MnFeCo₃Ni₃ (Cccm), +2% biaxial strain parallel to (001) / BEEF-vdW / density of states within about 0.4 eV of the Fermi energy: 1.090 states/eV per atom / spin polarization around the Fermi energy: -38.41 % / largest local magnetic moment (spin contribution): 3.199 Bohr magnetons
PbBeZn₂Se₄ (P3m1) / GGA-PBEsol (remark: doubtful: the gap is so narrow that the bands may be inverted) / m_e*: 0.86 m0
Pb₂Hg₂SSe₃ (P3m1) / PET-MAD-S 1.6 (machine-learned potential) / volume per atom: 33 Å^3/atom
In5N2As2Sb (R3m), -1% uniaxial strain along [0001] / GGA-PBEsol / energy relative to the unstrained structure: 0.805 meV atom⁻¹ / σ (uniaxial, tension positive): -1.045 GPa
TiFeNiZn (F-43m), on the lattice of TiFeNiAl / WC (remark: doubtful) / net magnetization: 0.0 μB per atom
LaPt12B6 (R-3m) / GGA-PBEsol / bulk modulus B_0: 163 GPa
CdI₃ (C2), +0.8% biaxial strain parallel to (100) / r2SCAN+rVV10 / optical absorption threshold at 10 per micron: 2.512 eV / 589 nm reflectivity: 20.46 % / real part of the complex refractive index at 589 nm: 2.652 / k at 589 nm: 0.003 / real part of the complex refractive index at 193 nm: 2.059 / k at 193 nm: 0.905
LiCu2AgZrSe4 (P-42m), +1.5% shear strain between [001] and [100] / r²SCAN / energy relative to the unstrained structure: 0.276 meV atom⁻¹ / shear stress σ_s: 0.277 GPa